| Formula | System | Method | Remark | Result |
|---|---|---|---|---|
| Mo(110) with one threefold-site O atom per two top-layer Mo atoms (2×1 periodicity) | C atom (in C3H9Si; bonded to 3 H and Si; one of 3 alike) of reacted SiMe3Cl (split into C3H9Si (on O) and Cl (on Mo)), coverage 0.89 per nm² | RPBE ΔSCF on r2SCAN+rVV10 geometries | its lab check passed, but had no case like this; other products may be lower | Fermi-referenced C 1s XPS binding energy calibrated to a single measured peak 284.12 eV |
| amorphous SiO2 with 4.1 Si-CH3 groups/nm² | C atom (in C6H10; bonded to 2 C, and to C of the surface) of reacted 3-hexyne (turned into C7H13 (with CH3 from the slab, on Si)), coverage 0.69 per nm² | HSE06 ΔSCF on r2SCAN+rVV10 geometries | its lab check passed, but had no case like this; one small patch, and a learned potential made the glass; other products may be lower | C 1s XPS binding energy referred to the vacuum level of the surface before adsorption and calibrated to a single measured peak 289.57 eV |
| a-Si3N4 with 4.3 NH2/nm² and 4.3 NH/nm² | C atom (bonded to 2 H, N and C) of intact adsorbed BuNH2, coverage 0.86 per nm² | HSE06 ΔSCF on r2SCAN+rVV10 geometries | its lab check passed, but had no case like this; one small patch, and a learned potential made the glass; the surface is metastable, as it has a lower form; a bond of the surface opens | C 1s XPS binding energy referred to the vacuum level of the surface before adsorption and calibrated to a single measured peak 291.10 eV |
| bare Ru(0001) slab | C atom (in C2H5Ga; bonded to 3 H and C) of reacted GaEt3 (split into C2H5Ga (on Ru) and 2 × C2H5 (on Ru)), coverage 0.99 per nm² | RPBE ΔSCF on r2SCAN+rVV10 geometries | its lab check passed, but had no case like this; other products may be lower; the hole is probably overscreened in this small cell; a charge-transfer final state, so the main line may lie higher | Fermi-referenced C 1s XPS binding energy calibrated to a single measured peak 284.80 eV |
| clean amorphous InGaZnO4 surface | C atom (in C5H5Mg; bonded to H, 2 C and Mg; one of 3 alike) of reacted MgCp2 (split into C5H5Mg (on O and Zn) and C5H5 (on In)), coverage 0.86 per nm² | PBEsol ΔSCF on r2SCAN+rVV10 geometries | its lab check passed, but had no case like this; one small patch, and a learned potential made the glass; other products may be lower | C 1s XPS binding energy referred to the vacuum level of the surface before adsorption and calibrated to a single measured peak 290.14 eV |
| gaseous diisopropyltellurium (Te(iPr)2) | C atom (bonded to 3 H and C; one of 4 alike), isolated molecule | r2SCAN ΔSCF on r2SCAN+rVV10 geometries | its lab check passed, but lacked some of these elements | C 1s binding energy (referenced to the vacuum level, calibrated to one measured line) 290.46 eV; carbon 1s core-electron binding energy shift (ΔCEBE) from C bonded to 4 H in gaseous CH4 -0.38 eV; initial-state C 1s chemical shift referenced to C bonded to 4 H atoms in the free CH4 molecule 0.48 eV; electronic relaxation part of the carbon 1s XPS shift, referenced to C attached to 4 H in CH4 vapour -0.86 eV |
| CoSi2(111) without adsorbates, its outer trilayer consisting of one Co plane between two Si planes | C atom (bonded to 3 C and N; C-C 1.52 to 1.53 Å, C-N 1.55 Å) of intact adsorbed SiH2(NHtBu)2, coverage 0.91 per nm² | RPBE ΔSCF on r2SCAN+rVV10 geometries | its lab check passed, but had no case like this; at best metastable, as a reacted form is lower | Fermi-referenced C 1s XPS binding energy calibrated to a single measured peak 286.27 eV |
| hydroxylated monoclinic HfO2(-111), with 2.3 terminal OH and 2.3 bridging OH per nm² | C atom (in C9H21O3Ti; bonded to H, O and 2 C; one of 3 alike) of the adsorbed product of the step O-H* + Ti(OiPr)4 → O-Ti(OiPr)3* + iPrOH, coverage 0.76 per nm² | r2SCAN ΔSCF on r2SCAN+rVV10 geometries | its lab check passed, but had no case like this; the product may have lower forms | C 1s XPS binding energy referred to the vacuum level of the surface before adsorption and calibrated to a single measured peak 291.48 eV |
| pristine NiAl (110) facet | C atom (in CH3Zn; bonded to 3 H and Zn) of reacted ZnMe2 (split into CH3Zn (on Al and Ni) and CH3 (on Al and Ni)), coverage 1.08 per nm² | PBEsol ΔSCF on r2SCAN+rVV10 geometries | its lab check passed, but had no case like this; other products may be lower; the hole is probably overscreened in this small cell | Fermi-referenced C 1s XPS binding energy calibrated to a single measured peak 283.34 eV |
| gaseous aniline | C atom (bonded to H and 2 C; C-C 1.39 Å; the higher in binding energy of 2 such; one of 2 alike), isolated molecule | HSE06 ΔSCF on r2SCAN+rVV10 geometries | - | C 1s binding energy (referenced to the vacuum level, calibrated to one measured line) 290.15 eV; carbon 1s core-electron binding energy shift (ΔCEBE) from C bonded to 4 H in gaseous CH4 -0.69 eV |
| bare Si(100), with buckled dimers (p(2×2)) | C atom (bonded to 2 F, and to 2 Si of the surface) of intact adsorbed CF2, coverage 0.85 per nm² | HSE06 ΔSCF on r2SCAN+rVV10 geometries | - | C 1s XPS binding energy referred to the vacuum level of the surface before adsorption and calibrated to a single measured peak 292.48 eV |
| gaseous trimethylarsine (AsMe3) | C atom (bonded to 3 H and As; one of 3 alike), isolated molecule | PBEsol ΔSCF on r2SCAN+rVV10 geometries | its lab check passed, but lacked some of these elements | C 1s binding energy (referenced to the vacuum level, calibrated to one measured line) 290.13 eV; carbon 1s core-electron binding energy shift (ΔCEBE) from C bonded to 4 H in gaseous CH4 -0.71 eV |
| TaN(100) (cubic, clean, distorted) | C atom (bonded to 2 H, C and S) of intact adsorbed EtSH, coverage 0.65 per nm² | r2SCAN ΔSCF on r2SCAN+rVV10 geometries | its lab check passed, but had no case like this; the thin slab distorts; the surface is metastable, as it has a lower form; the slab is probably too thin, so it may be 0.4 eV off | Fermi-referenced C 1s XPS binding energy calibrated to a single measured peak 286.31 eV |
| pristine RuAl (110) facet | C atom (bonded to 3 H and Pt) of intact adsorbed Pt(MeCp)Me3, coverage 1.00 per nm² | RPBE ΔSCF on r2SCAN+rVV10 geometries | its lab check passed, but had no case like this; partly dissociated, with a bond stretched by over 18%; at best metastable, as a reacted form is lower | Fermi-referenced C 1s XPS binding energy calibrated to a single measured peak 283.53 eV |
| amorphous Al2O3 with 7.2 OH per nm² | C atom (bonded to 3 H and Si; one of 3 alike) of intact adsorbed SiMe3(NMe2), coverage 0.90 per nm² | r2SCAN ΔSCF on r2SCAN+rVV10 geometries | its lab check passed, but had no case like this; one small patch, and a learned potential made the glass; the surface is metastable, as it has a lower form | C 1s XPS binding energy referred to the vacuum level of the surface before adsorption and calibrated to a single measured peak 289.70 eV |
| bare monoclinic ZrO2(-111) | C atom (bonded to 2 C and N) of intact adsorbed aniline, coverage 0.75 per nm² | r2SCAN ΔSCF on r2SCAN+rVV10 geometries | its lab check passed, but had no case like this | C 1s XPS binding energy referred to the vacuum level of the surface before adsorption and calibrated to a single measured peak 291.23 eV |
| gaseous triethylarsine (AsEt3) | C atom (bonded to 3 H and C; one of 3 alike), isolated molecule | RPBE ΔSCF on r2SCAN+rVV10 geometries | its lab check passed, but lacked some of these elements | C 1s binding energy (referenced to the vacuum level, calibrated to one measured line) 290.41 eV; carbon 1s core-electron binding energy shift (ΔCEBE) from C bonded to 4 H in gaseous CH4 -0.43 eV |
| bare Ir(111) slab | C atom (bonded to H, 2 C and Co; one of 5 alike) of intact adsorbed CoCp2, coverage 0.98 per nm² | PBEsol ΔSCF on r2SCAN+rVV10 geometries | its lab check passed, but had no case like this; partly dissociated, with a bond stretched by over 18% | Fermi-referenced C 1s XPS binding energy calibrated to a single measured peak 284.14 eV |
| gaseous dimethylcadmium (CdMe2) | C atom (bonded to 3 H and Cd; one of 2 alike), isolated molecule | HSE06 ΔSCF on r2SCAN+rVV10 geometries | its lab check passed, but lacked some of these elements | C 1s binding energy (referenced to the vacuum level, calibrated to one measured line) 289.37 eV; carbon 1s core-electron binding energy shift (ΔCEBE) from C bonded to 4 H in gaseous CH4 -1.47 eV |
| gaseous dicobalt hexacarbonyl tert-butylacetylene (CCTBA) | C atom (bonded to 4 C), isolated molecule | r2SCAN ΔSCF on r2SCAN+rVV10 geometries | - | C 1s binding energy (referenced to the vacuum level, calibrated to one measured line) 291.19 eV; carbon 1s core-electron binding energy shift (ΔCEBE) from C bonded to 4 H in gaseous CH4 0.35 eV; initial-state C 1s chemical shift referenced to C bonded to 4 H atoms in the free CH4 molecule 1.90 eV; electronic relaxation part of the carbon 1s XPS shift, referenced to C attached to 4 H in CH4 vapour -1.55 eV |
| bare W(110) slab | C atom (in C2H6N; bonded to 3 H and N; one of 2 alike) of the adsorbed product of the step SiMe3* → SiMe2* + Me* (earlier: SiMe3(NMe2) dissociates at its bond to NMe2), coverage 0.88 per nm² | PBEsol ΔSCF on r2SCAN+rVV10 geometries | its lab check passed, but had no case like this; the product may have lower forms | Fermi-referenced C 1s XPS binding energy calibrated to a single measured peak 285.30 eV |
| pristine AlN (10-10) facet | C atom (bonded to H and 2 C; one of 3 alike) of intact adsorbed RuCp2, coverage 1.08 per nm² | HSE06 ΔSCF on r2SCAN+rVV10 geometries | its lab check passed, but had no case like this; partly dissociated, with a bond stretched by over 18% | C 1s XPS binding energy referred to the vacuum level of the surface before adsorption and calibrated to a single measured peak 289.69 eV |
| model 3 of SiO2 on polar 4H-SiC surfaces | mean line of the regular C atoms inside the 4H-SiC in a stack | r2SCAN ΔSCF on HSE06 geometries | one small model of the interface | binding-energy separation between the C 1s core level and the 4H-SiC VBM (calibrated with one measured line) 281.83 eV |